{"compound": "one Cl atom replacing one O atom in a-InGaZnO4", "system": "fourfold-coordinated O site, originally 1.90 Å from Ga, 2.13 Å from Zn, 2.18 and 2.25 Å from two In, Fermi level at the bottom of the conduction band, ½Cl2 and ½O2 as references", "method": "HSE06 (relaxed in HSE06)", "remark": "a learned potential made the glass; not checked against measurements; one site in one model; the ion has left its site, so it's more like an interstitial near a neutral vacancy; includes a lasting rearrangement of the glass", "defect formation energy E^f[X^q] for q = -1 [eV]": 2.75}
{"compound": "one absorbed water molecule (undissociated or split into a hydroxyl pair) in an amorphous oxide with cation ratio In:Ga:Zn = 1:4:1", "system": "at a site beside a void where it rests at charge 0 as a whole molecule, with O bonded to In at 2.24 Å, Fermi level at the conduction band minimum, against water vapour", "method": "HSE06 (relaxed in HSE06)", "remark": "a learned potential made the glass; not checked against measurements, and a related check on crystals missed; without dispersion; one site in one model", "defect formation energy E^f[X^q] for q = 0 [eV]": -0.25}
{"compound": "In substituting for Al near the a-Al2O3/a-InGaZn4O7 interface", "system": "2.1 Å into the amorphous Al2O3 from interface 1, at a site bonded to 4 O, Fermi level at the VBM of amorphous InGaZn4O7, against tetragonal In and fcc Al", "method": "DFT (r2SCAN)", "remark": "one site in one model; not checked against measurements", "E^f (q = 0) [eV]": 4.11}
{"compound": "C2(ads) on Ru(10-15)", "method": "rev-vdW-DF2", "remark": "this method missed its lab check", "formation energy relative to CH4(g) and H2(g) [eV]": 1.92}
{"compound": "O interstitial in amorphous In-Ga-Zn-O (In:Ga:Zn = 1:3:6)", "system": "at a site where it rests at charge 0 as a peroxide ion, with O bonded to Ga at 1.92 Å, Zn at 2.23 Å, and O bonded to Ga at 1.92 Å, Ga at 1.94 Å, Fermi level at the conduction band minimum, against ½O2", "method": "HISS", "remark": "a learned potential made the glass; not checked against measurements, and a related check on crystals missed; one site in one model", "defect formation energy E^f[X^q] for q = 0 [eV]": 1.02, "defect formation energy E^f[X^q] for q = -2 [eV]": -2.24}
{"compound": "SiH2Cl(ads) on Rh(111)", "method": "RPBE//rev-vdW-DF2", "remark": "the same calculation in rev-vdW-DF2 missed its lab check; some starts fell apart, so it may be short-lived", "formation energy E_f with respect to gaseous SiH4, HCl and H2 [eV]": -1.39}
{"compound": "V_O filled by one H in amorphous In-Ga-O, In:Ga = 1:2", "system": "site-averaged, Fermi level at the conduction band minimum (n-type limit), ½O2 and ½H2 references", "method": "HISS", "remark": "a learned potential made the glass; not checked against measurements; some of its traps are shallow in r2SCAN, and may ionise in a larger cell", "defect formation energy E^f[X^q] for q = -1 [eV]": 4.49}
{"compound": "an interstitial O2 molecule in amorphous In-Ga-Zn oxide (In:Ga:Zn = 1:2:1)", "system": "at a site beside a void where it rests at charge 0 as a triplet O2 molecule, with O bonded to no metal, and O bonded to no metal, Fermi level at the conduction band minimum, against O2 gas", "method": "DD-PBE0", "remark": "a learned potential made the glass; not checked against measurements, and a related check on crystals missed; without dispersion; one site in one model", "defect formation energy E^f[X^q] for q = 0 [eV]": 0.54, "defect formation energy E^f[X^q] for q = -1 [eV]": -0.47, "defect formation energy E^f[X^q] for q = -2 [eV]": -1.16}
{"compound": "Si2 adspecies on the Si termination of CoSi2(111)", "method": "r2SCAN+rVV10//rev-vdW-DF2", "remark": "the same calculation in rev-vdW-DF2 missed its lab check", "formation energy relative to SiH4(g) and H2(g) [eV]": -0.22}
{"compound": "cyclo[CH(Si)CHCHCHCH]* on Si-terminated RhSi(011) (MnP structure, b < a < c)", "method": "RPBE//rev-vdW-DF2", "remark": "the same calculation in rev-vdW-DF2 missed its lab check", "formation energy E_f with respect to gaseous SiH4, CH4 and H2 [eV]": 6.27}
{"compound": "O2 as a molecular interstitial in an amorphous oxide with cation composition Ga:Zn = 1:5", "system": "at a site beside a void where it rests at charge 0 as a triplet O2 molecule, with O bonded to Zn at 2.44 Å, and O bonded to Zn at 2.40 Å, Fermi level at the conduction band minimum, against O2 gas", "method": "HSE06 (relaxed in HSE06)", "remark": "a learned potential made the glass; not checked against measurements, and a related check on crystals missed; without dispersion; one site in one model", "defect formation energy E^f[X^q] for q = 0 [eV]": 1.25, "defect formation energy E^f[X^q] for q = -2 [eV]": -0.74}
{"compound": "SiFCH3(ads) on Mo(110)", "method": "optB88-vdW//rev-vdW-DF2", "remark": "the same calculation in rev-vdW-DF2 missed its lab check", "formation energy (gas-phase reference states: CH4, SiH4, HF, H2) [eV]": -2.06}
{"compound": "CH2CHCC(ads) on Cu(111)", "method": "rev-vdW-DF2", "remark": "this method missed its lab check", "formation energy relative to CH4(g) and H2(g) [eV]": 6.08}
{"compound": "nitrogen-on-oxygen substitutional defect in amorphous indium-gallium-zinc oxide (In:Ga:Zn molar ratio of 2:1:3)", "system": "O site with In nearest neighbors at 2.19, 2.22, 2.23 and 2.25 Å before doping, EC − EF = 0, energies referred to ½N2 and ½O2", "method": "hybrid DFT (HSE06)", "remark": "a learned potential made the glass; not checked against measurements, and a related check on crystals missed; one site in one model", "defect formation energy E^f[X^q] for q = +1 [eV]": 5.54, "defect formation energy E^f[X^q] for q = -1 [eV]": 4.03}
{"compound": "O-site N in amorphous In-Zn mixed oxide ([In]:[Zn] = 1:5)", "system": "O site with Zn nearest neighbors at 1.95, 1.96, 1.96 and 2.01 Å before doping, EC − EF = 0, energies referred to ½N2 and ½O2", "method": "hybrid DFT (HSE06)", "remark": "a learned potential made the glass; not checked against measurements, and a related check on crystals missed; a single hole may be bound too weakly; one site in one model", "defect formation energy E^f[X^q] for q = 0 [eV]": 4.86}
{"compound": "interstitial O2 molecule in amorphous In-Ga-Zn oxide (In:Ga:Zn = 3:2:1)", "system": "for EF at the CB minimum and a reservoir of O2 gas, at the edge of a void where it settles at charge 0 as triplet O2, one O having zero metal coordination and its partner attached to In at 2.58 Å", "method": "DFT (r2SCAN)", "remark": "a learned potential made the glass; not checked against measurements, and a related check on crystals missed; without dispersion; one site in one model", "defect formation energy E^f[X^q] for q = 0 [eV]": 0.78, "defect formation energy E^f[X^q] for q = -1 [eV]": 0.33, "defect formation energy E^f[X^q] for q = -2 [eV]": 0.24}
{"compound": "MoO2(NH3)Br2 adsorbed on Mo/N-terminated β-Mo2N(001)", "method": "RPBE//rev-vdW-DF2", "remark": "the same calculation in rev-vdW-DF2 missed its lab check", "formation energy w.r.t. Mo(s) + HBr(g) + NH3(g) + H2O(g) + H2(g) [eV]": -5.17}
{"compound": "O-site N in amorphous Ga-Zn mixed oxide ([Ga]:[Zn] = 1:1)", "system": "O site originally coordinated by two Ga (1.83, 1.84 Å) and one Zn (1.98 Å), Fermi level at the CBM, referenced to ½N2 and ½O2", "method": "HISS", "remark": "a learned potential made the glass; not checked against measurements, and a related check on crystals missed; a single hole may be bound too weakly; one site in one model", "defect formation energy E^f[X^q] for q = 0 [eV]": 4.59}
{"compound": "CH3CHCH adsorbed on W(110)", "method": "r2SCAN+rVV10//rev-vdW-DF2", "remark": "the same calculation in rev-vdW-DF2 missed its lab check; some starts fell apart, so it may be short-lived", "formation energy relative to CH4(g) and H2(g) [eV]": 1.09}
{"compound": "CHNH2 adsorbed on Ni/Si-terminated NiSi(010) (axes b < a < c)", "method": "r2SCAN+rVV10//rev-vdW-DF2", "remark": "the same calculation in rev-vdW-DF2 missed its lab check", "formation energy E_f with respect to gaseous CH4, NH3 and H2 [eV]": 0.36}
{"compound": "nitrogen-on-oxygen substitutional defect in amorphous indium-gallium-zinc oxide (In:Ga:Zn molar ratio of 2:2:1)", "system": "O site originally coordinated by two Ga (1.86, 1.92 Å) and one In (2.17 Å), Fermi level at the CBM, referenced to ½N2 and ½O2", "method": "DD-PBE0", "remark": "a learned potential made the glass; not checked against measurements, and a related check on crystals missed; one site in one model", "defect formation energy E^f[X^q] for q = +1 [eV]": 6.27, "defect formation energy E^f[X^q] for q = -1 [eV]": 3.21}
{"compound": "acac adsorbed on Si-terminated IrSi(011) (axes b < a < c)", "system": "acac: acetylacetonate", "method": "optB88-vdW//rev-vdW-DF2", "remark": "the same calculation in rev-vdW-DF2 missed its lab check", "formation energy E_f with respect to gaseous CH4, H2O and H2 [eV]": 3.43}
{"compound": "Ta(N(CH3)2) adsorbed on Si-terminated TaSi2(10-12)", "method": "rev-vdW-DF2", "remark": "this method missed its lab check", "formation energy w.r.t. Ta(s) + CH4(g) + NH3(g) + H2(g) [eV]": 0.88}
{"compound": "CH3CHCHC adsorbed on C54-TiSi2(111) with Si termination", "method": "rev-vdW-DF2", "remark": "this method missed its lab check", "formation energy relative to CH4(g) and H2(g) [eV]": 3.83}
{"compound": "CH2CC adsorbed on Al-terminated θ-CuAl2(001)", "method": "r2SCAN+rVV10//rev-vdW-DF2", "remark": "the same calculation in rev-vdW-DF2 missed its lab check; the surface itself rearranges", "formation energy relative to CH4(g) and H2(g) [eV]": 4.27}
{"compound": "chlorine-on-oxygen substitutional defect in amorphous indium-gallium-zinc oxide (In:Ga:Zn molar ratio of 1:1:4)", "system": "where the host O had bonds of 1.82 Å to Ga and 1.90 and 1.94 Å to Zn, Fermi level at the bottom of the conduction band, with respect to 1/2 Cl2 and 1/2 O2", "method": "HSE06 (relaxed in HSE06)", "remark": "a learned potential made the glass; not checked against measurements; one site in one model", "defect formation energy E^f[X^q] for q = +1 [eV]": 1.70, "defect formation energy E^f[X^q] for q = -1 [eV]": 2.34}
{"compound": "C_ad on the Al/Sc-terminated (111) facet of Al3Sc", "method": "RPBE//rev-vdW-DF2", "remark": "the same calculation in rev-vdW-DF2 missed its lab check; an adsorbed atom has sunk below the surface", "formation energy relative to CH4(g) and H2(g) [eV]": 1.84}
{"compound": "ring-C6 adsorbed on Ir(211)", "system": "ring-C6: a ring of bare carbon atoms", "method": "r2SCAN+rVV10//rev-vdW-DF2", "remark": "the same calculation in rev-vdW-DF2 missed its lab check", "formation energy relative to CH4(g) and H2(g) [eV]": 11.42}
{"compound": "Ru(PF3) adsorbed on Ru/Si-terminated CsCl-type RuSi(110)", "method": "optB88-vdW//rev-vdW-DF2", "remark": "the same calculation in rev-vdW-DF2 missed its lab check", "formation energy w.r.t. Ru(s) + HF(g) + PH3(g) + H2(g) [eV]": -1.44}
{"compound": "adsorbed Co(CH2CHCH) on CoSi(100) (mixed Co/Si termination, 15.4 Si/nm² preadsorbed)", "system": "surface cell area 1.17 nm²", "method": "rev-vdW-DF2", "remark": "this method missed its lab check on clean surfaces; the surface itself rearranges", "formation energy w.r.t. Co(s) + CH4(g) + H2(g) [eV]": 1.94, "change in adsorption energy relative to the clean surface (positive = weaker binding) [eV]": -1.15}
{"compound": "interstitial H near the interface of SiO2 on Si0.75Ge0.25(001) strained to Si", "system": "6.8 Å into the Si0.75Ge0.25 from interface 2, bonded to 1 Ge + 1 Si at charge +1, bonded to 1 Si at charge -1, Fermi level at the VBM of Si0.75Ge0.25, against H2 molecules", "method": "hybrid DFT (HSE06)", "remark": "one site in one model; its depth differs with its charge; not checked against measurements", "E^f (q = -1) [eV]": 2.06}
{"compound": "Al(C2H5)3Cl adspecies on the Al termination of Al3Ta(110)", "method": "optB88-vdW//rev-vdW-DF2", "remark": "the same calculation in rev-vdW-DF2 missed its lab check", "formation energy w.r.t. Al(s) + CH4(g) + HCl(g) + H2(g) [eV]": 1.24}